RPBE ΔSCF on r2SCAN+rVV10 geometries predicts that a C atom (bonded to 3 H and C; one of 4 alike) of intact adsorbed SiH3(NiPr2) on distorted form of the adsorbate-free c-TaN(100) surface (adsorbate coverage of 0.65 per nm²) (remark: its lab check passed, but had no case like this; the thin slab distorts; the surface is metastable, as it has a lower form; the slab is probably too thin, so it may be 0.4 eV off; at best metastable, as a reacted form is lower; the hole is probably overscreened in this small cell) has a C 1s BE (vs. EF, one-point calibration to experiment) of 285.64 eV. r2SCAN ΔSCF on r2SCAN+rVV10 geometries predicts that a C atom (bonded to N and 3 C; C-N 1.48 Å, C-C 1.54 to 1.57 Å) of intact adsorbed W(NtBu)2(NMe2)2 on bare β-Si3N4 (0001) surface (adsorbate coverage of 0.67 per nm²) (remark: its lab check passed, but had no case like this; the surface is metastable, as it has a lower form; partly dissociated, with a bond stretched by over 18%) has a C 1s core-level binding energy (CLBE, from the surface's pre-adsorption vacuum level, aligned to one measured peak) of 292.48 eV. PBEsol ΔSCF on r2SCAN+rVV10 geometries predicts that a C atom (bonded to H and 2 C, and to Si of the surface; one of 2 alike) of intact adsorbed aniline on bare Si(111), with adatoms and rest atoms (2×2) (coverage 0.65 per nm²) (remark: the real surface's full reconstruction is left out) has a C 1s core-level binding energy (CLBE, from the surface's pre-adsorption vacuum level, aligned to one measured peak) of 289.20 eV. HSE06 ΔSCF on r2SCAN+rVV10 geometries predicts that a C atom (bonded to H, 2 C and Pt, and to Al of the surface) of intact adsorbed Pt(MeCp)Me3 on amorphous Al2O3 with 7.2 F per nm² (coverage 0.90 per nm²) (remark: its lab check passed, but had no case like this; one small patch, and a learned potential made the glass; the surface is metastable, as it has a lower form) has a C 1s core-level binding energy (CLBE, from the surface's pre-adsorption vacuum level, aligned to one measured peak) of 290.87 eV. HSE06 ΔSCF on r2SCAN+rVV10 geometries predicts that a C atom (in a molecule with no bond to the surface; bonded to 3 H and C; one of 2 alike) of intact adsorbed HNEt2 on a-SiO2 (4.1 OH/nm²) (adsorbate coverage of 0.69 per nm²) (remark: its lab check passed, but had no case like this; one small patch, and a learned potential made the glass; the surface is metastable, as it has a lower form; at best metastable, as a reacted form is lower) has a C 1s core-level binding energy (CLBE, from the surface's pre-adsorption vacuum level, aligned to one measured peak) of 290.09 eV. PBEsol ΔSCF on r2SCAN+rVV10 geometries gives a C atom (bonded to H and 2 C, and to Ru of the surface; one of 3 alike) of intact adsorbed ZrCp(NMe2)3 on clean (0001) surface of ruthenium (adsorbate coverage of 0.99 per nm²) (remark: its lab check passed, but had no case like this; partly dissociated, with a bond stretched by over 18%) a C 1s BE (vs. EF, one-point calibration to experiment) of 284.32 eV. r2SCAN ΔSCF on r2SCAN+rVV10 geometries gives a C atom (bonded to 3 H and N; one of 6 alike) of intact adsorbed Al(NMe2)3 on clean (111) surface of rhodium (adsorbate coverage of 1.01 per nm²) (remark: its lab check passed, but had no case like this) a C 1s BE (vs. EF, one-point calibration to experiment) of 285.39 eV. r2SCAN ΔSCF on r2SCAN+rVV10 geometries gives a C atom (bonded to H, 2 C and Hf; one of 5 alike) of intact adsorbed HfCp(NMe2)3 on bare Pd(111) (coverage 0.95 per nm²) (remark: its lab check passed, but had no case like this; the hole is probably overscreened in this small cell; a charge-transfer final state, so the main line may lie higher) a C 1s BE (vs. EF, one-point calibration to experiment) of 285.12 eV. HSE06 ΔSCF on r2SCAN+rVV10 geometries gives a C atom (in C4H10AlO; bonded to H, O and 2 C) of the adsorbed product of the step AlMe2(OiPr) → AlMe(OiPr)* + Me* on clean Ge(100)-p(2×2) with buckled dimers (adsorbate coverage of 0.78 per nm²) (remark: its lab check passed, but had no case like this; the product may have lower forms; less sure, as electrons probably drifted into a level that the hole pulls down) a C 1s core-level binding energy (CLBE, from the surface's pre-adsorption vacuum level, aligned to one measured peak) of 291.78 eV. r2SCAN ΔSCF on r2SCAN+rVV10 geometries predicts that a C atom (bonded to 2 C and N) of intact adsorbed aniline on hydroxylated anatase TiO2(001), with 4.7 terminal OH per nm² (coverage 0.78 per nm²) (remark: the real surface's full reconstruction is left out) has a C 1s core-level binding energy (CLBE, from the surface's pre-adsorption vacuum level, aligned to one measured peak) of 291.31 eV. RPBE ΔSCF on r2SCAN+rVV10 geometries gives a C atom (bonded to 3 H and N; one of 4 alike) of intact adsorbed Hf(NEtMe)4 on clean (111) surface of aluminum (adsorbate coverage of 0.69 per nm²) (remark: its lab check passed, but had no case like this) a C 1s BE (vs. EF, one-point calibration to experiment) of 285.75 eV. r2SCAN ΔSCF on r2SCAN+rVV10 geometries predicts that a C atom (bonded to 3 H and C) of intact adsorbed BuPO3H2 on clean (110) surface of molybdenum (adsorbate coverage of 0.65 per nm²) (remark: its lab check passed, but had no case like this) has a C 1s BE (vs. EF, one-point calibration to experiment) of 284.73 eV. HSE06 ΔSCF on r2SCAN+rVV10 geometries gives a C atom (in CHO2; bonded to H and 2 O) of reacted HCOOH (split into CHO2 (on Hf) and H (on O)) on amorphous HfO2 surface with F at an areal density of 6.7 atoms/nm² (adsorbate coverage of 0.84 per nm²) (remark: its lab check passed, but had no case like this; one small patch, and a learned potential made the glass; the surface is metastable, as it has a lower form; other products may be lower; less sure, as electrons probably drifted into a level that the hole pulls down) a C 1s core-level binding energy (CLBE, from the surface's pre-adsorption vacuum level, aligned to one measured peak) of 294.41 eV. HSE06 ΔSCF on r2SCAN+rVV10 geometries gives a C atom (in C2H5; bonded to 2 H and C, and to Zn of the surface) of reacted GaEt3 (split into C4H10Ga (on O) and C2H5 (on Zn)) on hydroxylated (0001) surface of wurtzite ZnO with 5.6 bridging OH groups per nm² (adsorbate coverage of 0.92 per nm²) (remark: its lab check passed, but had no case like this; the slab has an unscreened polarization field; the slab's own field lowers the top's lines by roughly 0.2 eV against the substrate's; other products may be lower) a C 1s core-level binding energy (CLBE, from the surface's pre-adsorption vacuum level, aligned to one measured peak) of 286.17 eV. RPBE ΔSCF on r2SCAN+rVV10 geometries predicts that a C atom (in C4O4W; bonded to O and W, and to Cu of the surface; one of 2 alike) of the adsorbed product of the step W(CO)5* → W(CO)4* + CO* (earlier: W(CO)6 dissociates at its bond to CO) on clean (111) surface of copper (adsorbate coverage of 1.14 per nm²) (remark: its lab check passed, but had no case like this; the product may have lower forms) has a C 1s BE (vs. EF, one-point calibration to experiment) of 285.40 eV. RPBE ΔSCF on r2SCAN+rVV10 geometries predicts that a C atom (in C4H10AlO; bonded to 3 H and C; one of 2 alike) of the adsorbed product of the step N-H* + AlMe2(OiPr) → N-AlMe(OiPr)* + CH4 on (111) surface of TiN with a full NH overlayer where the next nitrogen layer would lie (adsorbate coverage of 1.08 per nm²) (remark: its lab check passed, but had no case like this; an idealized termination; the product may have lower forms; the hole is probably overscreened in this small cell) has a C 1s BE (vs. EF, one-point calibration to experiment) of 285.85 eV.